Calculated properties

organosilicate glass (SiCOH) with CH2 as a quarter of its bridges (modelled as Si32C16O48H32), reaction Si-C + HF → Si-F + H-C of one molecule with one Si-C bond, at one 1.86 Å bond picked as typical, with the attacked Si bonded to 2 O and 2 C, and the leaving C to 2 H and 2 Si at angles of 108°, 110° and 118° to the bond / rev-vdW-DF2 on r2SCAN+rVV10 geometries (remark: not checked against measurements; the glass is a bond-switching model) / pre-reactive complex energy relative to the separated reactants (free molecule and empty glass) -0.48 eV
amorphous Ga2O3 network, reaction Ga-O + H2O → Ga-OH + H-O of one molecule with one Ga-O bond, for one representative 1.84 Å Ga–O bond, attacked Ga coordinated by 5 O, leaving O by 3 Ga, at 99° and 129° to the breaking bond / r2SCAN+rVV10 (remark: not checked against measurements; a learned potential made the glass; other bonds change too; the search is unsure in glasses with a metal) / pre-reactive complex energy relative to the separated reactants (free molecule and empty glass) -0.87 eV
Si32P4O74 model of phosphosilicate glass with one phosphorus atom per eight silicon atoms, reaction P=O + HF → P(F)-OH of one molecule with one P=O bond, attack on P at one representative 1.45 Å double bond whose O is attached to 1 P, with P–O distances of 1.45, 1.57, 1.57 and 1.58 Å around the attacked atom / PBE0-D3(BJ) on r2SCAN+rVV10 geometries (remark: not checked against measurements; the glass is a bond-switching model) / pre-reactive complex energy relative to the separated reactants (free molecule and empty glass) -0.69 eV
BPSG with an atomic ratio B:P:Si = 3:2:14 (modeled as Si28B6P4O75), reaction B-O + HF → B-F + H-O of one molecule with one B-O bond, for one 1.37 Å B–O bond chosen for a low-energy transition state, attacked B bonded to 3 O, leaving O bonded to 1 B and 1 Si with a bond angle of 127° / r2SCAN+rVV10 (remark: not checked against measurements; the glass is a bond-switching model) / pre-reactive complex energy relative to the separated reactants (free molecule and empty glass) -0.47 eV
amorphous Si44O66 (SiOₓ, x = 1.5), reaction Si-O + H2O → Si-OH + H-O of one molecule with one Si-O bond, one typical bond, r = 1.6 Å, θ(Si–O–Si) = 156°, nearest neighbors of attacked Si: 4 O, of leaving O: 2 Si / PBE0-D3(BJ) on r2SCAN+rVV10 geometries (remark: not checked against measurements; the glass is a bond-switching model) / pre-reactive complex energy relative to the separated reactants (free molecule and empty glass) 0.12 eV
amorphous Zn2SiO4, reaction Zn-O + H2O → Zn-OH + H-O of one molecule with one Zn-O bond, at one 1.96 Å bond picked as typical, with the attacked Zn bonded to 4 O, and the leaving O to 1 Si and 2 Zn at angles of 113° and 121° to the bond / rev-vdW-DF2 on r2SCAN+rVV10 geometries (remark: not checked against measurements; a learned potential made the glass; other bonds change too; the search is unsure in glasses with a metal) / pre-reactive complex energy relative to the separated reactants (free molecule and empty glass) -0.07 eV
low-k organosilicate glass (SiCOH) with a 2:3 CH3:Si ratio (Si27C18O45H54 supercell), reaction Si-O + H2O → Si-OH + H-O of one molecule with one Si-O bond, single reaction site picked for a low TS: breaking bond 1.63 Å, first shell of attacked Si 4 O, first shell of leaving O 2 Si, angle at leaving atom 126° / r2SCAN+rVV10 (remark: not checked against measurements; the glass is a bond-switching model) / pre-reactive complex energy relative to the separated reactants (free molecule and empty glass) -0.48 eV
a-SiO2 (1 OH per 6 Si, Si36O75H6 supercell), reaction Si-O + H2O → Si-OH + H-O of one molecule with one Si-O bond, single reaction site picked for a low TS: breaking bond 1.64 Å, first shell of attacked Si 4 O, first shell of leaving O 2 Si, angle at leaving atom 120° / r2SCAN on r2SCAN+rVV10 geometries (remark: not checked against measurements; the glass is a bond-switching model) / pre-reactive complex energy relative to the separated reactants (free molecule and empty glass) -0.38 eV
amorphous Hf2Si2O5N2 network, reaction Si-N + NH3 → Si-NH2 + H-N of one molecule with one Si-N bond, single representative site, d(Si–N) = 1.7 Å, attacked Si coordination: 2 O + 2 N, leaving N coordination: 3 Si, ∠Si–N–Si = 122° and 123° to the breaking bond / r2SCAN on r2SCAN+rVV10 geometries (remark: not checked against measurements; a learned potential made the glass; other bonds change too; the search is unsure in glasses with a metal) / pre-reactive complex energy relative to the separated reactants (free molecule and empty glass) -1.32 eV
hydrogenated amorphous silicon carbide (SiC:H) with 42% H (modelled as Si40C44H60), reaction Si-C + HF → Si-F + H-C of one molecule with one Si-C bond, at one 1.95 Å bond picked as typical, with the attacked Si bonded to 1 H and 3 C, and the leaving C to 4 Si at angles of 108°, 109° and 110° to the bond / r2SCAN on r2SCAN+rVV10 geometries (remark: not checked against measurements; the glass is a bond-switching model) / pre-reactive complex energy relative to the separated reactants (free molecule and empty glass) 0.00 eV
amorphous Si36F8O68 representing fluorosilicate glass (SiOF) with 7 at.% F, reaction Si-F + HBr → Si-Br + HF of one molecule with one Si-F bond, for a single site chosen for its low-energy product, bond length 1.58 Å, the Si under attack bound to 1 F and 3 O and the departing F to 1 Si / PBE0-D3(BJ) on r2SCAN+rVV10 geometries (remark: not checked against measurements; the glass is a bond-switching model) / pre-reactive complex energy relative to the separated reactants (free molecule and empty glass) -0.44 eV
amorphous Zr2Al2O7 network, reaction Al-O + H2O → Al-OH + H-O of one molecule with one Al-O bond, single representative site, bond length 2.08 Å, nearest neighbors 5 O for the attacked Al and 2 Al and 2 Zr for the leaving O, whose other bonds lie at 91°, 94° and 109° to the breaking bond / r2SCAN+rVV10 (remark: not checked against measurements; a learned potential made the glass; other bonds change too; the search is unsure in glasses with a metal) / pre-reactive complex energy relative to the separated reactants (free molecule and empty glass) 0.85 eV
amorphous Ta2O5, reaction Ta-O + H2 → Ta-H + H-O of one molecule with one Ta-O bond, at one 2.02 Å bond picked as typical, with the attacked Ta bonded to 6 O, and the leaving O to 2 Ta at an angle of 167° to the bond / rev-vdW-DF2 on r2SCAN+rVV10 geometries (remark: not checked against measurements; a learned potential made the glass; the search is unsure in glasses with a metal) / pre-reactive complex energy relative to the separated reactants (free molecule and empty glass) 0.00 eV
hydrogenated amorphous SiCN with 39 atomic percent hydrogen (simulated as Si36N22C28H54), reaction Si-H + HBr → Si-Br + H2 of one molecule with one Si-H bond, for a single site chosen for its low-energy product, bond length 1.49 Å, the Si under attack bound to 1 H and 3 N and the departing H to 1 Si / PBE0-D3(BJ) on r2SCAN+rVV10 geometries (remark: not checked against measurements; the glass is a bond-switching model) / pre-reactive complex energy relative to the separated reactants (free molecule and empty glass) 0.16 eV
amorphous SiOCN network in which 11% of the atoms are hydrogen (simulation cell Si40O40N18C10H14), reaction Si-N + H2 → Si-H + H-N of one molecule with one Si-N bond, single representative site, d(Si–N) = 1.71 Å, attacked Si coordination: 1 O + 3 N, leaving N coordination: 3 Si, ∠Si–N–Si = 117° and 135° to the breaking bond / PBE0-D3(BJ) on r2SCAN+rVV10 geometries (remark: not checked against measurements; the glass is a bond-switching model) / pre-reactive complex energy relative to the separated reactants (free molecule and empty glass) 1.39 eV
amorphous Na2Si2O5 network, reaction Si-O + H2O → Si-OH + H-O of one molecule with one Si-O bond, at one 1.67 Å bond selected for low product energy, attacked Si coordinated by 4 O, leaving O by 2 Si and 1 Na, its other bonds at 92° and 150° to the breaking bond / PBE0-D3(BJ) on r2SCAN+rVV10 geometries (remark: not checked against measurements; a learned potential made the glass; other bonds change too; the search is unsure in glasses with a metal) / pre-reactive complex energy relative to the separated reactants (free molecule and empty glass) -0.10 eV